β-BaV$_{2}$(P$_{2}$O$_{7}$)$_{2}$
functional: r2SCAN+U
magnetic moment at the V site: 1.54 Bohr magnetons

MgAlB$_{4}$ [Pbam, orthorhombic]
functional: DFT-HSE06
calculated energy gap: 0.0 eV
experimental value: MgAlB4 (phase not stated): band gap = 0 eV (a metal, no gap)